First-principles data

the splitting of Si(OSiH3)F2-OSiH3 (model cluster for SiO2) at its Si–O bond by aqueous HF with two etchant molecules taking part (3 more waters included explicitly, 1 mol dm⁻³ etchant with its components already associated, proceeds associatively) was studied in LC-ωPBE-D3(BJ)/SMD//B3LYP-D4 (remark: this method missed its lab check; the change with temperature is unreliable), where its log10 of the pseudo-first-order Eyring rate constant per bond in s⁻¹ at 80 °C and 1 mol/L preassociated etchant equals 3.0.
HF2⁻ attack on SiH(SiH3)2-H (a cluster representing silicon) with Si–H cleavage in water (2 additional explicit H₂O, etchant at 1 mol L⁻¹, associative reaction path) was studied in ωB97M-V/C-PCM//B3LYP-D4 (remark: this method missed its lab check; the change with temperature is unreliable), where its log10 of the pseudo-first-order Eyring rate constant per bond in s⁻¹ at 80 °C and 1 mol/L etchant equals 0.0.
the aqueous cleavage of the Si-Si bond of Si(OH)-Si at a corner of a ten-atom cage cut from silicon and capped with H, as on a (111) face (a cluster model of silicon) by HF (3 additional explicit H₂O, etchant at 1 mol L⁻¹, associative reaction path) was studied in ωB97M-V/C-PCM//B3LYP-D4 (remark: this method missed its lab check; the change with temperature is unreliable; rough, as its top isn't a saddle), where its log10 of the pseudo-first-order Eyring rate constant per bond in s⁻¹ at 80 °C and 1 mol/L etchant equals -3.1.
Within PBE0-D3(BJ)/SMD//B3LYP-D4, the aqueous cleavage of the Si-N bond of Si(NHSiH3)2F-NHSiH3 (a cluster model of silicon nitride) by two HF (3 further explicit waters, etchant at 1 mol/L, its parts already together, associative path) (remark: this method missed its lab check; the change with temperature is unreliable; ωB97M-V's Si-N barriers are far below those from measured etch rates) is found to have a log10 of the pseudo-first-order Eyring rate constant per bond in s⁻¹ at 80 °C and 1 mol/L preassociated etchant of 3.7.
oxidative attack by aqueous H2O2 on the Ge–H bond of the Ge model cluster GeH(GeH3)2-H (+6 explicit H2O, 1 M etchant, 1-step oxidation) was studied in r2SCAN-D4/SMD//B3LYP-D4 (remark: this method missed its lab check; the change with temperature is unreliable; B3LYP-D4 and ωB97M-V disagree, so the saddle may be misplaced; ωB97M-V's barriers for Ge and SiGe are far above those from measured etch rates), where its log10 of the pseudo-first-order Eyring rate constant per bond in s⁻¹ at 80 °C and 1 mol/L etchant equals -1.6.
Within LC-ωPBE-D3(BJ)/SMD//B3LYP-D4, the aqueous oxidation of the Si-Si bond of SiH(OSiH3)(SiH3)-SiH3 (a cluster model of silicon's native oxide) by H2O2 (3 further explicit waters, etchant at 1 mol/L, multistep oxidation) (remark: this method missed its lab check; the change with temperature is unreliable) is found to have a log10 of the pseudo-first-order Eyring rate constant per bond in s⁻¹ at 80 °C and 1 mol/L etchant of -4.2.
Within LC-ωPBE-D3(BJ)/SMD//B3LYP-D4, the solution-phase oxidation by HO2⁻ of the Ge–Si linkage in GeH2(SiH3)–SiH3 (a cluster mimicking SiGe, with water as solvent) (reactants plus 3 explicit H2O, etchant conc. 1 M, multistep oxidative route) (remark: this method missed its lab check; the change with temperature is unreliable; ωB97M-V's barriers for Ge and SiGe are far above those from measured etch rates) is found to have a log10 of the pseudo-first-order Eyring rate constant per bond in s⁻¹ at 80 °C and 1 mol/L etchant of 1.4.
Within ωB97M-V/C-PCM//B3LYP-D4, Al-N bond breaking by HCl(aq) in AlN modeled as an Al(OH)2(H2O)-NHAl(OH)2(H2O) cluster (pathway with the new ligand coordinating to the metal first, 3 additional explicit waters, preformed etchant complex at 1 mol/L) (remark: this method missed its lab check; the change with temperature is unreliable; the metal has fewer neighbors than in many solids, so may react far more easily than its film; the metal may hold too few waters; ωB97M-V's barriers on metals are below measured ones; forms with a further bridge, which can be much lower, were left out) is found to have a log10 of the pseudo-first-order Eyring rate constant per bond in s⁻¹ at 80 °C and 1 mol/L preassociated etchant of 6.7.